Relaxed structures from a DFT study of an O vacancy near the interface of amorphous Al2O3 on monolayer MoS2

They can include metastable forms and reference structures, such as a clean host or a free molecule. Learned potentials proposed many of the starting structures, and made any amorphous part.

A periodic cell (Al60H8Mo16O93S32, charge +1, net moment 1 μB), relaxed in r2SCAN+rVV10:
209
Lattice="12.6898 0 0 0 10.9897 0 0 0 19.6064" pbc="T T T"
S 3.607 1.627 1.5
S 6.769 1.628 1.505
S 9.929 1.627 1.508
S 1.997 4.375 1.496
S 5.184 4.373 1.496
S 8.348 4.377 1.5
S 11.518 4.384 1.496
S 0.415 7.129 1.474
S 3.608 7.117 1.484
S 6.77 7.123 1.507
S 9.924 7.135 1.502
S 2.025 9.868 1.509
S 5.191 9.869 1.503
S 8.348 9.872 1.511
S 11.481 9.872 1.521
S 0.387 1.639 1.569
Mo 2.008 6.217 3.036
Mo 11.523 6.215 3.045
Mo 3.609 8.94 3.049
Mo 0.403 8.954 3.04
Mo 2.015 0.721 3.058
Mo 5.183 0.712 3.061
Mo 8.345 0.712 3.071
Mo 11.504 0.708 3.08
Mo 0.409 3.486 3.075
Mo 3.595 3.46 3.054
Mo 6.764 3.459 3.064
Mo 9.94 3.47 3.059
Mo 5.18 6.2 3.057
Mo 8.351 6.204 3.061
Mo 6.77 8.955 3.068
Mo 9.926 8.959 3.08
S 0.419 1.639 4.627
S 3.599 1.628 4.607
S 6.76 1.63 4.628
S 9.929 1.641 4.626
S 2.01 4.4 4.609
S 5.174 4.37 4.62
S 8.352 4.373 4.623
S 11.517 4.408 4.608
S 0.424 7.127 4.599
S 3.591 7.115 4.609
S 6.763 7.118 4.621
S 9.944 7.12 4.617
S 1.999 9.849 4.565
S 5.177 9.869 4.62
S 8.344 9.874 4.639
S 11.527 9.865 4.628
H 2.018 10.627 6.52
H 8.32 7.035 6.713
H 3.289 2.366 7.247
H 9.339 2.47 7.27
O 2.318 2.661 7.289
O 11.391 3.611 7.368
O 2.341 10.915 7.389
O 10.57 9.191 7.601
O 11.712 6.64 7.688
O 8.528 6.926 7.654
O 4.77 2.055 7.778
O 12.39 0.694 7.855
O 0.781 8.947 7.859
O 9.589 1.858 7.972
O 6.675 4.555 7.983
Al 1.425 1.324 8.144
O 3.872 4.789 8.126
Al 12.056 4.964 8.145
O 1.122 5.388 8.094
Al 10.253 7.59 8.102
Al 12.008 9.932 8.18
Al 11.46 2.184 8.336
Al 0.819 7.196 8.295
O 2.764 7.606 8.329
Al 5.275 3.625 8.398
Al 2.559 9.416 8.444
O 4.568 9.932 8.435
Al 2.202 4.041 8.469
Al 7.146 6.085 8.547
O 5.634 7.139 8.569
Al 5.198 0.644 8.71
Al 3.971 6.417 8.772
O 0.561 2.775 9.073
O 6.859 1.173 9.181
Al 5.537 8.74 9.34
Al 8.57 1.563 9.392
O 2.404 1.136 9.62
O 10.115 7.228 9.802
O 11.632 4.911 9.905
O 0.279 7.383 10.013
O 11.998 9.957 9.97
O 9.4 0.196 10.132
O 10.993 2.09 10.127
O 5.287 3.436 10.215
O 2.608 3.751 10.174
O 6.881 9.434 10.184
O 2.183 9.697 10.206
O 7.641 6.165 10.255
O 4.887 0.585 10.525
O 3.738 6.149 10.542
Al 1.553 2.362 10.613
O 8.063 2.711 10.677
Al 11.542 6.52 10.709
Al 11.265 0.362 10.811
Al 0.594 8.966 10.85
Al 3.135 0.185 10.933
Al 6.237 1.973 10.88
Al 11.682 3.499 10.932
O 4.69 8.56 10.873
Al 8.242 10.207 10.974
Al 3.997 4.431 11.113
Al 8.95 7.195 11.205
O 0.274 0.874 11.364
Al 3.457 7.563 11.63
O 9.179 8.896 11.632
Al 6.863 5.628 11.73
Al 5.63 9.991 11.714
O 0.488 3.247 11.87
O 7.086 0.228 11.987
Al 8.892 3.195 12.118
O 10.31 6.394 12.073
O 1.809 8.007 12.136
O 2.62 1.653 12.151
O 10.535 3.799 12.276
O 12.037 8.518 12.272
O 5.391 4.976 12.354
O 12.666 5.754 12.355
O 3.901 10.335 12.38
O 10.651 10.881 12.466
O 7.725 6.888 12.629
O 5.95 2.365 12.659
O 2.968 4.312 12.661
O 7.835 4.431 12.801
Al 0.807 1.484 12.915
Al 10.438 9.154 12.904
Al 0.459 7.337 13.037
O 8.862 1.85 13.213
Al 1.066 4.399 13.157
O 6.168 9.094 13.191
Al 11.036 5.275 13.303
O 4.035 7.1 13.292
Al 7.13 1.301 13.608
Al 3.272 2.691 13.63
Al 10.316 1.028 13.736
Al 6.139 3.899 13.764
Al 3.134 10.768 13.833
O 1.393 10.948 13.793
Al 8.196 5.843 13.957
O 12.003 1.531 14.062
Al 3.55 5.527 14.056
O 1.511 2.787 14.164
Al 4.915 8.357 14.169
O 9.21 8.953 14.236
O 12.225 4.342 14.415
O 1.772 5.55 14.387
O 3.779 1.231 14.609
O 4.431 3.89 14.594
O 9.825 5.802 14.575
O 12.442 7.095 14.629
Al 7.436 9.284 14.63
O 6.924 0.026 14.828
O 6.976 2.708 14.848
O 6.808 5.438 14.933
O 3.626 9.434 14.902
O 11.624 9.667 14.927
Al 0.228 10.822 15.097
O 9.788 0.455 15.257
Al 12.651 2.716 15.335
O 6.062 8.28 15.499
Al 0.374 5.629 15.625
O 3.95 6.001 15.775
Al 9.938 9.633 15.891
Al 12.436 8.264 15.965
O 0.549 1.18 16.224
O 1.069 9.507 16.16
Al 10.073 6.405 16.309
Al 4.057 1.298 16.353
O 8.195 9.586 16.402
Al 4.403 4.403 16.507
Al 2.795 9.436 16.455
Al 6.841 2.556 16.562
O 11.027 2.682 16.562
O 10.725 8.053 16.563
O 0.696 3.924 16.683
O 11.526 5.537 16.741
O 1.158 6.911 16.71
Al 7.097 10.951 16.681
Al 9.901 1.309 16.77
O 3.454 2.875 16.804
Al 6.979 5.639 16.761
O 5.702 1.224 16.881
O 8.654 5.809 17.032
O 2.987 0.091 17.147
O 6.076 4.062 17.076
Al 2.851 6.605 17.062
O 8.165 1.506 17.159
Al 5.524 8.164 17.183
O 3.653 8.194 17.35
Al 11.665 4.012 17.548
O 10.494 10.782 17.481
Al 1.35 0.649 17.671
Al 2.132 3.622 17.686
O 5.995 6.653 17.745
O 5.995 9.807 17.762
O 3.082 5.062 17.902
H 11.245 10.63 18.082
H 5.465 10.236 18.444
O 1.647 2.18 18.598
O 0.312 10.674 18.63
H 0.608 10.002 19.247
H 1.12 2.179 19.43

A periodic cell (Al60H8Mo16O93S32, charge +2), relaxed in r2SCAN+rVV10:
209
Lattice="12.6898 0 0 0 10.9897 0 0 0 19.6064" pbc="T T T"
S 3.61 1.465 1.449
S 6.766 1.465 1.44
S 9.931 1.453 1.433
S 2.013 4.228 1.429
S 5.186 4.22 1.432
S 8.341 4.22 1.417
S 11.536 4.219 1.373
S 0.429 6.986 1.402
S 3.616 6.972 1.425
S 6.769 6.97 1.44
S 9.923 6.984 1.42
S 8.347 9.713 1.444
S 0.398 1.465 1.523
S 2.031 9.716 1.457
S 5.19 9.714 1.453
S 11.488 9.714 1.458
Mo 11.529 6.06 2.946
Mo 11.504 0.548 3.019
Mo 2.022 0.562 3.013
Mo 5.187 0.557 3.009
Mo 8.349 0.554 3.001
Mo 0.42 3.328 2.994
Mo 3.601 3.306 2.992
Mo 6.768 3.302 2.991
Mo 9.941 3.307 2.958
Mo 5.186 6.046 2.994
Mo 8.356 6.046 2.983
Mo 2.014 6.066 2.968
Mo 0.409 8.799 2.982
Mo 3.611 8.787 3
Mo 6.774 8.797 3.006
Mo 9.93 8.799 3.008
S 2.009 4.247 4.537
S 8.367 4.213 4.538
S 11.516 4.247 4.503
S 0.418 6.963 4.525
S 9.953 6.954 4.535
S 2.001 9.691 4.528
S 0.418 1.491 4.567
S 3.605 1.482 4.559
S 6.77 1.478 4.564
S 9.93 1.494 4.553
S 5.184 4.215 4.555
S 3.594 6.955 4.551
S 6.775 6.957 4.555
S 5.185 9.711 4.567
S 8.352 9.716 4.572
S 11.525 9.705 4.566
H 1.976 10.65 6.505
H 8.33 7.044 6.705
H 3.303 2.418 7.235
H 9.335 2.526 7.284
O 2.332 2.712 7.279
O 11.402 3.663 7.362
O 2.333 10.952 7.354
O 8.535 6.973 7.65
O 10.569 9.247 7.597
O 11.714 6.693 7.712
O 4.785 2.111 7.781
O 12.394 0.747 7.856
O 0.776 8.998 7.878
O 9.593 1.918 7.987
O 6.696 4.611 8.004
Al 1.434 1.372 8.123
O 3.89 4.845 8.126
Al 12.069 5.011 8.142
O 1.132 5.442 8.098
Al 10.249 7.648 8.097
Al 12.002 9.988 8.187
Al 11.466 2.238 8.336
Al 0.825 7.248 8.308
O 2.767 7.661 8.33
Al 5.294 3.678 8.403
Al 2.561 9.47 8.437
O 4.57 9.993 8.444
Al 2.221 4.096 8.458
Al 7.159 6.144 8.564
O 5.647 7.2 8.574
Al 5.209 0.703 8.717
Al 3.983 6.476 8.768
O 0.573 2.828 9.069
O 6.868 1.231 9.202
Al 5.544 8.799 9.346
Al 8.578 1.624 9.411
O 2.419 1.179 9.596
O 10.099 7.297 9.802
O 11.644 4.957 9.913
O 0.274 7.435 10.034
O 11.98 10.012 9.98
O 11.002 2.148 10.134
O 9.405 0.259 10.162
O 5.303 3.487 10.225
O 2.625 3.808 10.168
O 6.883 9.493 10.206
O 2.18 9.748 10.203
O 7.651 6.235 10.277
O 4.894 0.635 10.534
O 3.749 6.207 10.54
Al 1.577 2.414 10.585
O 8.071 2.757 10.714
Al 11.517 6.576 10.666
Al 11.257 0.423 10.828
Al 0.588 9.033 10.847
Al 3.142 0.226 10.917
Al 6.241 2.019 10.901
Al 11.7 3.546 10.942
O 4.691 8.614 10.876
Al 8.242 10.269 10.996
Al 4.023 4.495 11.099
Al 8.963 7.262 11.23
O 0.284 0.919 11.348
Al 3.46 7.616 11.63
O 9.193 8.966 11.659
Al 5.629 10.045 11.717
Al 6.888 5.683 11.751
O 0.516 3.292 11.879
O 7.08 0.297 12.006
O 2.639 1.701 12.125
Al 8.913 3.231 12.149
O 10.344 6.437 12.069
O 1.811 8.06 12.14
O 10.564 3.833 12.309
O 12.039 8.607 12.296
O 5.414 5.034 12.371
O 0.009 5.785 12.417
O 3.893 10.377 12.378
O 10.665 10.984 12.515
O 5.909 2.417 12.691
O 3.004 4.373 12.65
O 7.761 6.934 12.662
O 7.855 4.472 12.827
Al 0.836 1.53 12.878
Al 10.446 9.255 12.932
Al 0.447 7.413 13.024
Al 1.145 4.467 13.12
O 6.167 9.143 13.195
O 8.861 1.899 13.264
Al 11.063 5.315 13.311
O 4.032 7.146 13.3
Al 7.116 1.352 13.634
Al 3.37 2.722 13.574
O 1.389 0.027 13.798
Al 10.326 1.111 13.819
Al 6.16 3.956 13.791
Al 3.128 10.8 13.831
Al 8.216 5.877 13.983
O 12.043 1.621 14.084
O 1.602 2.843 14.135
Al 3.582 5.572 14.07
Al 4.909 8.408 14.17
O 9.206 9.069 14.254
O 1.805 5.55 14.43
O 12.243 4.374 14.515
O 3.782 1.265 14.593
O 4.447 3.933 14.602
O 9.857 5.848 14.593
O 12.469 7.163 14.639
Al 7.421 9.339 14.636
O 6.904 0.075 14.845
O 6.973 2.749 14.881
O 3.608 9.469 14.903
O 11.596 9.749 14.929
O 6.821 5.474 14.952
Al 0.203 10.903 15.083
Al 0.203 2.777 15.251
O 9.856 0.602 15.392
O 6.047 8.326 15.504
Al 0.407 5.728 15.62
O 3.964 6.037 15.798
Al 12.402 8.359 15.947
Al 9.905 9.704 15.929
O 1.045 9.572 16.143
O 0.507 1.261 16.24
Al 4.006 1.333 16.34
Al 10.053 6.475 16.324
O 8.16 9.631 16.409
Al 4.392 4.429 16.509
Al 2.772 9.466 16.452
Al 6.795 2.565 16.593
O 10.712 8.11 16.551
O 1.178 6.947 16.733
Al 7.027 10.969 16.705
O 3.405 2.916 16.791
O 0.647 3.913 16.794
O 11.524 5.63 16.814
Al 6.971 5.664 16.782
O 5.632 1.25 16.879
Al 9.794 1.274 17.011
O 8.651 5.851 17.043
O 2.94 0.129 17.131
O 6.057 4.09 17.095
Al 2.869 6.64 17.088
Al 5.512 8.195 17.188
O 8.05 1.471 17.253
O 10.767 2.686 17.28
Al 11.647 4.077 17.449
O 3.643 8.238 17.358
O 10.387 10.696 17.597
Al 1.31 0.666 17.673
Al 2.151 3.642 17.769
O 5.988 6.689 17.755
O 5.96 9.834 17.782
O 3.079 5.093 17.926
H 11.174 10.551 18.149
H 5.425 10.251 18.468
O 1.617 2.184 18.617
O 0.283 10.657 18.605
H 0.599 9.975 19.202
H 1.181 2.12 19.5

A periodic cell (Al60H8Mo16O93S32, charge +2), relaxed in HSE06+D3(BJ):
209
Lattice="12.6898 0 0 0 10.9897 0 0 0 19.6064" pbc="T T T"
S 0.371 7.295 1.548
S 0.346 1.811 1.627
S 3.552 1.8 1.56
S 6.718 1.798 1.561
S 9.886 1.797 1.571
S 1.949 4.543 1.571
S 5.132 4.543 1.561
S 8.301 4.546 1.562
S 11.477 4.548 1.559
S 3.554 7.283 1.555
S 6.717 7.29 1.57
S 9.878 7.3 1.565
S 1.97 10.037 1.574
S 5.14 10.037 1.56
S 8.3 10.036 1.569
S 11.44 10.037 1.585
Mo 1.966 0.89 3.101
Mo 5.132 0.881 3.097
Mo 8.296 0.879 3.101
Mo 11.462 0.874 3.12
Mo 0.364 3.65 3.126
Mo 3.547 3.628 3.1
Mo 6.716 3.629 3.102
Mo 9.891 3.64 3.101
Mo 1.96 6.383 3.092
Mo 5.13 6.369 3.102
Mo 8.302 6.372 3.102
Mo 11.477 6.382 3.087
Mo 0.356 9.119 3.093
Mo 3.558 9.111 3.093
Mo 6.72 9.123 3.107
Mo 9.878 9.124 3.119
S 0.372 1.802 4.649
S 3.553 1.795 4.629
S 6.712 1.797 4.641
S 9.881 1.808 4.631
S 5.13 4.538 4.641
S 8.302 4.542 4.643
S 1.966 4.561 4.642
S 11.466 4.577 4.633
S 0.372 7.293 4.63
S 3.545 7.287 4.637
S 6.715 7.288 4.643
S 9.894 7.286 4.637
S 1.954 10.025 4.595
S 5.129 10.04 4.638
S 8.295 10.043 4.654
S 11.474 10.032 4.65
H 2.002 10.659 6.616
H 8.345 6.949 6.761
H 8.879 1.567 6.947
O 11.429 3.453 7.297
H 3.213 2.28 7.352
O 2.258 2.609 7.398
O 2.252 10.893 7.519
O 8.541 6.879 7.703
O 10.592 9.104 7.66
O 12.32 0.624 7.819
O 9.361 1.521 7.771
O 4.751 2.043 7.813
O 11.678 6.498 7.755
O 0.758 8.854 7.907
Al 11.12 1.954 8.032
O 6.7 4.564 8.027
O 3.939 4.816 8.062
O 1.111 5.307 8.062
Al 12.056 4.785 8.155
Al 10.255 7.509 8.153
Al 12.015 9.858 8.228
Al 1.293 1.315 8.271
Al 0.777 7.096 8.308
O 2.752 7.56 8.344
Al 5.316 3.607 8.395
Al 2.316 4.093 8.398
Al 2.504 9.354 8.487
O 4.586 9.905 8.453
Al 7.164 6.08 8.621
O 5.666 7.153 8.599
Al 5.206 0.612 8.707
Al 4.017 6.431 8.756
O 6.866 1.081 9.174
O 0.499 2.715 9.276
Al 8.62 1.411 9.419
Al 5.549 8.738 9.386
O 2.32 1.093 9.715
O 10.68 1.91 9.779
O 11.62 4.702 9.891
O 10.105 7.203 9.864
O 0.244 7.264 10.028
O 12.045 9.932 10.029
O 2.726 3.808 10.092
O 5.326 3.418 10.204
O 9.329 10.962 10.194
O 7.626 6.189 10.339
O 6.886 9.336 10.315
O 2.155 9.643 10.256
O 4.876 0.562 10.52
O 3.781 6.157 10.519
Al 1.738 2.49 10.62
Al 11.846 3.018 10.649
Al 11.514 6.322 10.623
O 8.041 2.554 10.675
Al 11.069 0.231 10.793
Al 6.235 1.929 10.846
Al 3.153 0.125 10.935
O 4.658 8.574 10.9
Al 0.572 8.828 10.879
Al 4.082 4.46 11.084
Al 8.234 10.058 11.158
Al 8.983 7.121 11.311
O 12.456 1.181 11.405
Al 3.453 7.536 11.622
O 0.606 3.281 11.829
Al 6.887 5.6 11.806
Al 5.64 9.934 11.763
O 9.183 8.787 11.911
O 10.622 3.433 12.038
O 10.319 6.177 12.013
O 7.074 0.143 12.063
O 2.576 1.639 12.131
Al 8.885 3.108 12.07
O 1.794 7.896 12.116
O 5.358 4.972 12.327
O 12.069 8.454 12.324
O 12.654 5.66 12.356
O 3.919 10.336 12.419
O 10.567 10.784 12.538
O 5.863 2.272 12.636
O 2.985 4.321 12.61
O 7.74 4.29 12.714
Al 0.708 1.572 12.842
O 7.82 6.756 12.771
Al 1.17 4.436 13.038
Al 11.045 4.901 12.96
Al 0.468 7.229 13.063
Al 10.569 9.082 13.105
O 8.834 1.816 13.234
O 6.21 9.003 13.235
O 4.029 7.11 13.298
Al 7.104 1.243 13.596
Al 3.245 2.67 13.606
O 1.338 0.007 13.681
Al 10.327 1.042 13.713
Al 6.061 3.812 13.676
Al 3.076 10.769 13.825
Al 3.546 5.528 14.019
O 12.014 1.538 14.123
O 1.497 2.852 14.117
Al 8.15 5.646 14.094
O 9.72 4.86 14.221
Al 4.895 8.361 14.187
O 1.708 5.659 14.27
O 12.095 4.293 14.452
O 3.681 1.226 14.628
O 4.334 3.85 14.572
O 9.44 8.47 14.561
O 6.539 5.302 14.736
O 12.416 7.199 14.66
Al 7.449 9.166 14.723
O 6.903 2.651 14.807
O 6.949 10.927 14.824
O 3.621 9.461 14.918
O 11.625 9.745 14.883
Al 0.217 10.928 15.032
O 9.741 0.446 15.225
Al 0.111 2.768 15.358
O 6.035 8.24 15.542
Al 10.638 4.378 15.604
Al 0.338 5.709 15.625
O 3.906 5.992 15.755
O 8.457 6.258 15.943
Al 9.986 7.132 15.966
Al 12.546 8.35 16.01
Al 10.044 9.818 16.037
O 1.105 9.615 16.103
O 0.561 1.246 16.233
O 10.748 2.831 16.312
Al 3.986 1.322 16.362
Al 6.796 5.762 16.449
O 11.164 5.819 16.357
O 8.251 9.607 16.416
Al 6.736 2.565 16.513
O 0.746 4.094 16.503
Al 4.329 4.381 16.474
Al 2.807 9.494 16.48
Al 9.79 1.423 16.682
O 1.131 6.984 16.706
Al 7.079 10.965 16.655
O 5.64 1.217 16.839
O 3.389 2.89 16.835
O 10.906 8.368 16.802
O 6.05 4.127 16.984
Al 2.824 6.627 17.047
O 8.078 1.545 17.113
O 2.958 0.129 17.21
Al 5.514 8.186 17.238
O 3.652 8.204 17.345
O 10.496 0.023 17.488
Al 2.025 3.716 17.628
Al 1.325 0.729 17.709
O 6.128 6.695 17.717
O 6.016 9.823 17.772
O 3.049 5.101 17.887
H 11.253 10.868 18.086
H 5.563 10.245 18.509
O 1.517 2.308 18.579
O 0.25 10.736 18.593
H 0.477 10.197 19.348
H 1.002 2.322 19.411

A periodic cell (Al60H8Mo16O93S32, charge +1, net moment 1 μB), relaxed in HSE06+D3(BJ):
209
Lattice="12.6898 0 0 0 10.9897 0 0 0 19.6064" pbc="T T T"
S 3.596 1.729 1.538
S 6.759 1.728 1.541
S 9.921 1.727 1.548
S 1.987 4.473 1.539
S 5.172 4.473 1.536
S 8.339 4.476 1.54
S 11.51 4.484 1.539
S 0.405 7.225 1.52
S 3.596 7.214 1.527
S 6.759 7.22 1.546
S 9.916 7.233 1.544
S 5.181 9.967 1.539
S 8.34 9.97 1.549
S 0.38 1.741 1.599
S 2.012 9.967 1.55
S 11.473 9.971 1.56
Mo 2.004 0.822 3.075
Mo 5.172 0.811 3.076
Mo 8.336 0.812 3.087
Mo 11.497 0.807 3.096
Mo 0.4 3.582 3.095
Mo 3.584 3.559 3.074
Mo 6.753 3.558 3.081
Mo 9.93 3.568 3.079
Mo 1.998 6.314 3.061
Mo 5.169 6.299 3.077
Mo 8.341 6.303 3.081
Mo 11.514 6.313 3.07
Mo 3.599 9.04 3.068
Mo 0.392 9.051 3.063
Mo 6.76 9.054 3.085
Mo 9.917 9.057 3.099
S 0.409 1.736 4.623
S 3.591 1.726 4.603
S 6.749 1.728 4.622
S 9.919 1.738 4.622
S 2 4.494 4.612
S 5.164 4.469 4.618
S 8.341 4.47 4.621
S 11.507 4.504 4.612
S 0.414 7.226 4.602
S 3.581 7.215 4.61
S 6.753 7.218 4.619
S 9.932 7.219 4.617
S 1.99 9.953 4.562
S 5.168 9.969 4.616
S 8.333 9.974 4.635
S 11.516 9.966 4.626
H 2.038 10.606 6.537
H 8.321 7.017 6.729
H 3.289 2.34 7.276
H 9.345 2.437 7.28
O 2.324 2.63 7.312
O 11.407 3.576 7.375
O 2.333 10.881 7.416
O 10.589 9.15 7.616
O 11.72 6.6 7.698
O 8.528 6.899 7.664
O 4.776 2.033 7.796
O 12.396 0.666 7.872
O 0.784 8.91 7.876
O 9.594 1.831 7.982
O 6.663 4.541 7.997
O 3.87 4.763 8.147
O 1.128 5.357 8.11
Al 10.265 7.552 8.111
Al 1.426 1.297 8.164
Al 12.068 4.926 8.153
Al 12.018 9.9 8.193
Al 11.465 2.154 8.343
Al 0.819 7.161 8.31
O 2.763 7.578 8.349
Al 5.273 3.602 8.415
O 4.569 9.913 8.439
Al 2.204 4.009 8.488
Al 2.548 9.384 8.463
Al 7.141 6.065 8.558
O 5.629 7.118 8.581
Al 5.197 0.622 8.724
Al 3.969 6.39 8.79
O 0.567 2.748 9.088
O 6.861 1.145 9.191
Al 5.522 8.719 9.345
Al 8.574 1.529 9.398
O 2.404 1.107 9.634
O 10.115 7.181 9.803
O 11.635 4.871 9.907
O 0.27 7.348 10.02
O 12.009 9.933 9.98
O 9.4 0.162 10.133
O 10.996 2.057 10.128
O 5.292 3.408 10.226
O 2.615 3.716 10.186
O 6.862 9.415 10.19
O 2.176 9.672 10.218
O 7.636 6.141 10.263
O 4.887 0.558 10.532
Al 1.558 2.331 10.625
O 3.739 6.118 10.554
O 8.072 2.679 10.673
Al 11.54 6.477 10.705
Al 11.277 0.337 10.812
Al 3.135 0.155 10.937
Al 6.247 1.944 10.881
Al 11.694 3.462 10.931
O 4.675 8.537 10.872
Al 0.593 8.928 10.853
Al 8.234 10.178 10.967
Al 4.003 4.4 11.116
Al 8.954 7.157 11.206
O 0.275 0.862 11.365
Al 3.452 7.535 11.63
O 9.172 8.862 11.612
Al 6.869 5.597 11.737
Al 5.628 9.974 11.7
O 0.496 3.221 11.872
O 7.089 0.205 11.978
Al 8.901 3.159 12.111
O 10.317 6.364 12.069
O 1.802 7.968 12.126
O 2.622 1.621 12.159
O 10.54 3.767 12.265
O 12.665 5.717 12.347
O 12.037 8.489 12.268
O 5.396 4.951 12.357
O 3.901 10.309 12.377
O 10.657 10.849 12.454
O 5.966 2.339 12.65
O 7.738 6.849 12.633
O 2.974 4.277 12.659
O 7.843 4.395 12.786
Al 0.81 1.459 12.915
Al 10.434 9.124 12.875
Al 0.453 7.3 13.019
O 8.876 1.817 13.203
Al 1.068 4.368 13.156
O 6.172 9.072 13.169
Al 11.044 5.238 13.289
O 4.031 7.08 13.288
Al 7.142 1.277 13.591
Al 3.266 2.667 13.63
Al 10.326 0.991 13.725
Al 6.142 3.864 13.753
Al 3.131 10.755 13.82
O 1.393 10.924 13.785
Al 8.207 5.792 13.947
Al 3.556 5.495 14.038
O 12.007 1.502 14.053
Al 4.911 8.35 14.143
O 1.51 2.759 14.158
O 9.215 8.938 14.207
O 12.231 4.311 14.402
O 1.777 5.521 14.369
O 3.777 1.209 14.6
O 4.434 3.854 14.581
O 9.835 5.759 14.557
O 12.449 7.064 14.611
Al 7.44 9.261 14.602
O 6.93 -0.001 14.803
O 6.982 2.675 14.83
O 6.816 5.392 14.912
O 3.627 9.421 14.884
O 11.632 9.644 14.923
Al 0.235 10.793 15.089
O 9.797 0.426 15.242
Al 12.651 2.684 15.322
O 6.06 8.261 15.466
Al 0.376 5.601 15.604
O 3.954 5.96 15.754
Al 12.436 8.237 15.939
Al 9.942 9.602 15.861
O 1.072 9.474 16.143
O 0.554 1.151 16.211
Al 4.058 1.265 16.339
Al 10.081 6.37 16.283
Al 2.794 9.41 16.433
O 8.198 9.557 16.367
Al 6.838 2.517 16.539
O 11.03 2.648 16.549
Al 4.408 4.369 16.486
O 10.726 8.019 16.53
Al 7.101 10.917 16.649
O 0.699 3.89 16.662
O 11.532 5.504 16.724
Al 6.984 5.602 16.734
O 1.161 6.877 16.686
Al 9.902 1.277 16.75
O 3.464 2.842 16.791
O 5.703 1.185 16.858
O 8.656 5.784 16.994
Al 2.851 6.569 17.027
O 2.984 0.062 17.13
O 8.163 1.473 17.133
O 6.081 4.026 17.053
Al 5.524 8.129 17.144
O 3.654 8.158 17.311
Al 11.675 3.978 17.526
O 10.485 10.755 17.47
Al 1.353 0.628 17.658
Al 2.136 3.591 17.655
O 6.002 6.624 17.704
O 6.006 9.763 17.735
O 3.079 5.03 17.872
H 11.239 10.611 18.062
H 5.508 10.177 18.445
O 1.655 2.161 18.586
O 0.318 10.659 18.617
H 0.62 10.067 19.302
H 1.12 2.175 19.405
